Computed values

According to r²SCAN+rVV10, orthorhombic Al6Re [Cmcm] has a spin polarisation of the current, negative for the minority spin of 0.0 %, a root-mean-square Fermi velocity of 5.64 10⁵ m/s, a lowest plasma frequency of any direction of 2.46 eV, a resistivity times mean free path of 28.9 10⁻¹⁶ Ω m², a resistivity times mean free path, along the best axis of 21.9 10⁻¹⁶ Ω m² and a resistivity times mean free path, along the worst axis of 48.4 10⁻¹⁶ Ω m².
According to r²SCAN, hexagonal NiSrP [P6_3/mmc] has a spin polarisation of the current, negative for the minority spin of 0.0 %, a lowest plasma frequency of any direction of 0.85 eV, a highest plasma frequency of any direction of 5.31 eV, a resistivity times mean free path of 14.2 10⁻¹⁶ Ω m², a resistivity times mean free path, along the best axis of 9.7 10⁻¹⁶ Ω m² and a resistivity times mean free path, along the worst axis of 199.9 10⁻¹⁶ Ω m².
At the GGA-PBE level, TaIr [P4/mmm] shows a spin polarisation of the current, negative for the minority spin of 0.0 %.
According to r²SCAN, Rh6In2Sn3B2 [P-62m] has a spin polarisation of the current, negative for the minority spin of 0.0 %, a lowest plasma frequency of any direction of 3.33 eV, a highest plasma frequency of any direction of 4.05 eV, a resistivity times mean free path of 21.1 10⁻¹⁶ Ω m², a resistivity times mean free path, along the best axis of 16.2 10⁻¹⁶ Ω m² and a resistivity times mean free path, along the worst axis of 24.9 10⁻¹⁶ Ω m².
At the r²SCAN level, Ba4AlSi3 [Amm2] shows a spin polarisation of the current, negative for the minority spin of 0.0 %, a lowest plasma frequency of any direction of 0.69 eV, a highest plasma frequency of any direction of 2.10 eV, a resistivity times mean free path of 58.2 10⁻¹⁶ Ω m², a resistivity times mean free path, along the best axis of 35.3 10⁻¹⁶ Ω m² and a resistivity times mean free path, along the worst axis of 254.9 10⁻¹⁶ Ω m².
At the r²SCAN+rVV10 level, Nd2SbTe3 [P21/m] shows a spin polarisation of the current, negative for the minority spin of 0.0 %, a root-mean-square Fermi velocity of 12.75 10⁵ m/s, a lowest plasma frequency of any direction of 0.58 eV, a resistivity times mean free path of 33.9 10⁻¹⁶ Ω m², a resistivity times mean free path, along the best axis of 22.6 10⁻¹⁶ Ω m² and a highest plasma frequency of any direction of 5.31 eV.
At the r²SCAN+rVV10 level, orthorhombic PdKH2 [Cmcm] shows a spin polarisation of the current, negative for the minority spin of 0.0 %, a root-mean-square Fermi velocity of 3.60 10⁵ m/s, a lowest plasma frequency of any direction of 0.71 eV, a resistivity times mean free path of 29.0 10⁻¹⁶ Ω m², a resistivity times mean free path, along the best axis of 15.9 10⁻¹⁶ Ω m² and a resistivity times mean free path, along the worst axis of 131.6 10⁻¹⁶ Ω m².
According to r²SCAN, cubic Zn2IrLi [Fm-3m] has a spin polarisation of the current, negative for the minority spin of 0.0 %, a lowest plasma frequency of any direction of 7.05 eV, a highest plasma frequency of any direction of 7.05 eV, a resistivity times mean free path of 10.0 10⁻¹⁶ Ω m², a resistivity times mean free path, along the best axis of 10.0 10⁻¹⁶ Ω m² and a resistivity times mean free path, along the worst axis of 10.0 10⁻¹⁶ Ω m².
According to r²SCAN+rVV10, monoclinic tantalum ditelluride [C2/m] has a spin polarisation of the current, negative for the minority spin of 0.0 %, a root-mean-square Fermi velocity of 3.97 10⁵ m/s, a lowest plasma frequency of any direction of 1.39 eV, a resistivity times mean free path of 39.8 10⁻¹⁶ Ω m², a resistivity times mean free path, along the best axis of 19.3 10⁻¹⁶ Ω m² and a resistivity times mean free path, along the worst axis of 89.1 10⁻¹⁶ Ω m².
At the r²SCAN level, hexagonal Sc5Si3 [P6_3/mcm] shows a spin polarisation of the current, negative for the minority spin of 0.0 %, a lowest plasma frequency of any direction of 1.71 eV, a highest plasma frequency of any direction of 1.83 eV, a resistivity times mean free path of 32.7 10⁻¹⁶ Ω m², a resistivity times mean free path, along the best axis of 31.2 10⁻¹⁶ Ω m² and a resistivity times mean free path, along the worst axis of 33.5 10⁻¹⁶ Ω m².
According to r²SCAN+rVV10, orthorhombic Mo3V2Si3 [Fmm2] has a spin polarisation of the current, negative for the minority spin of 0.0 %, a Fermi velocity of 2.19 10⁵ m/s, a lowest plasma frequency of any direction of 2.35 eV, a resistivity times mean free path of 19.5 10⁻¹⁶ Ω m², a resistivity times mean free path, along the best axis of 18.0 10⁻¹⁶ Ω m² and a resistivity times mean free path, along the worst axis of 21.5 10⁻¹⁶ Ω m².
At the GGA-PBE level, cubic V2Nb [Fd-3m] shows a spin polarisation of the current, negative for the minority spin of 0.0 %.
At the r²SCAN+rVV10 level, orthorhombic Zn8Sc3Li [Pmmm] shows a spin polarisation of the current, negative for the minority spin of 0.0 %, a root-mean-square Fermi velocity of 4.82 10⁵ m/s, a lowest plasma frequency of any direction of 2.50 eV, a resistivity times mean free path of 15.8 10⁻¹⁶ Ω m², a resistivity times mean free path, along the best axis of 9.8 10⁻¹⁶ Ω m² and a resistivity times mean free path, along the worst axis of 34.1 10⁻¹⁶ Ω m².
According to r²SCAN, orthorhombic Os2Y3Ge3 [Cmcm] has a spin polarisation of the current, negative for the minority spin of 0.0 %, a lowest plasma frequency of any direction of 1.64 eV, a highest plasma frequency of any direction of 2.72 eV, a resistivity times mean free path of 36.2 10⁻¹⁶ Ω m², a resistivity times mean free path, along the best axis of 23.2 10⁻¹⁶ Ω m² and a resistivity times mean free path, along the worst axis of 51.6 10⁻¹⁶ Ω m².
At the r²SCAN level, hexagonal Zr5Sb3 [P6_3/mcm] shows a spin polarisation of the current, negative for the minority spin of -20 %, a lowest plasma frequency of any direction of 2.00 eV, a highest plasma frequency of any direction of 3.21 eV, a resistivity times mean free path of 25.6 10⁻¹⁶ Ω m², a resistivity times mean free path, along the best axis of 17.2 10⁻¹⁶ Ω m² and a resistivity times mean free path, along the worst axis of 33.7 10⁻¹⁶ Ω m².
According to r²SCAN+rVV10, rhombohedral Ga7Rb [R-3m] has a spin polarisation of the current, negative for the minority spin of 0.0 %, a root-mean-square Fermi velocity of 4.66 10⁵ m/s, a lowest plasma frequency of any direction of 0.81 eV, a resistivity times mean free path of 48.9 10⁻¹⁶ Ω m², a resistivity times mean free path, along the best axis of 34.8 10⁻¹⁶ Ω m² and a resistivity times mean free path, along the worst axis of 252.7 10⁻¹⁶ Ω m².